We ran PBEsol on HSE06 geometries on B on Si's site next to C on Si's site in 4H-SiC in P63mc (4H polytype, charge 0, spin 1/2, on the quasi-cubic site of Si and the quasi-cubic site of Si, about C1 symmetry, nucleus: Si with 4 C at 1.87 to 1.90 Å, 1.9 Å from the atom with the most spin) (remark: the isotropic part lacks core polarization) and found that its ²⁹Si Fermi contact term is 24.3 MHz and its anisotropic HF interaction constant b for ²⁹Si (defined by A∥ = a + 2b) is 0.22 MHz.
We ran r2SCAN on HSE06 geometries on Ta on Si's site in zinc-blende SiGe in F-43m (an ordered alloy, charge -1, spin 1, about Td symmetry, nucleus: Si with 4 Ge at 2.39 to 2.40 Å, 7.87 Å from the atom with the most spin, mean of 12 alike) (remark: the isotropic part lacks core polarization) and found that its ²⁹Si Fermi contact term is -1.82 MHz and its anisotropic HF interaction constant b for ²⁹Si (defined by A∥ = a + 2b) is 0.09 MHz.
When Si on N's site next to Ti on Si's site in beta-Si3N4 in P63/m (charge +3, spin 1, on the N site with 3 Si at a mean 1.74 Å, about Cs symmetry, nucleus: Si with 3 N at 1.70 to 1.75 Å, 2.71 Å from the atom with the most spin, mean of 2 alike) is calculated with PBEsol on HSE06 geometries (remark: the isotropic part lacks core polarization), the ²⁹Si Fermi contact term is -27.2 MHz and the anisotropic HF interaction constant b for ²⁹Si (defined by A∥ = a + 2b) is -3.46 MHz.
We ran PBEsol on HSE06 geometries on the Sc_Si defect in disilicon dinitride oxide in Cmc2₁ (charge 0, spin 1/2, about C1 symmetry, nucleus: Si with 1 O at 1.61 Å and 3 N at 1.71 to 1.75 Å, 1.75 Å from the atom with the most spin) (remark: the isotropic part lacks core polarization) and found that its ²⁹Si Fermi contact term is 19.6 MHz and its anisotropic HF interaction constant b for ²⁹Si (defined by A∥ = a + 2b) is 0.15 MHz.
We ran DFT-HSE06 on a nearest-neighbor F_O–F_O pair in hafnon (hafnium silicate) (charge +1, spin 1/2, about C2 symmetry, nucleus: Si with 2 O at 1.63 Å and 2 F at 1.79 Å, with the most spin) (remark: this charge is never the stable one; the isotropic part lacks core polarization) and found that its ²⁹Si Fermi contact term is -1380 MHz and its anisotropic HF interaction constant b for ²⁹Si (defined by A∥ = a + 2b) is -52.8 MHz.
When a nearest-neighbor S_Si–Ge_Si pair in c-silicon (charge +1, spin 1/2, about C3v symmetry, nucleus: Si with 3 Si at 2.35 Å and 1 Ge at 2.36 Å, 2.36 Å from the atom with the most spin, mean of 3 alike) is calculated with DD-PBE0 on HSE06 geometries (remark: the isotropic part lacks core polarization), the ²⁹Si Fermi contact term is 9.04 MHz and the anisotropic HF interaction constant b for ²⁹Si (defined by A∥ = a + 2b) is 0.39 MHz.
When a nearest-neighbor S_O–P_Si pair in α-quartz silica in P3₂21 (charge 0, spin 1/2, about C1 symmetry, nucleus: Si with 3 O at 1.61 to 1.62 Å and 1 S at 2.06 Å, 3.32 Å from the atom with the most spin) is calculated with r2SCAN on HSE06 geometries (remark: this charge is never the stable one; the isotropic part lacks core polarization), the ²⁹Si Fermi contact term is -9.93 MHz and the anisotropic HF interaction constant b for ²⁹Si (defined by A∥ = a + 2b) is -1.83 MHz.
When Si on Zr's site next to Sr on Zr's site in monoclinic ZrO2 in P21/c (charge -1, spin 1/2, about C1 symmetry, nucleus: Si with 4 O at 1.62 to 1.69 Å, part of the defect, 3.07 Å from the atom with the most spin) is calculated with DD-PBE0 on HSE06 geometries (remark: this charge is never the stable one; the isotropic part lacks core polarization), the ²⁹Si Fermi contact term is 11.5 MHz and the anisotropic HF interaction constant b for ²⁹Si (defined by A∥ = a + 2b) is -0.50 MHz.
When P on Si's site next to P on Si's site in ZrSiO4 in I41/amd (charge +1, spin 1/2, about Cs symmetry, nucleus: Si with 4 O at 1.61 to 1.63 Å, 3.65 Å from the atom with the most spin, mean of 2 alike) is calculated with DD-PBE0 on HSE06 geometries (remark: this charge is never the stable one; the isotropic part lacks core polarization), the ²⁹Si Fermi contact term is -0.08 MHz and the anisotropic HF interaction constant b for ²⁹Si (defined by A∥ = a + 2b) is -0.53 MHz.
When a nearest-neighbor V_Al–Si_Al pair in w-aluminum nitride (charge -1, spin 1/2, about C1 symmetry, nucleus: Si with 4 N at 1.68 to 1.81 Å, part of the defect, 5.02 Å from the atom with the most spin) is calculated with r2SCAN on HSE06 geometries (remark: the isotropic part lacks core polarization), the ²⁹Si Fermi contact term is -0.59 MHz and the anisotropic HF interaction constant b for ²⁹Si (defined by A∥ = a + 2b) is -0.15 MHz.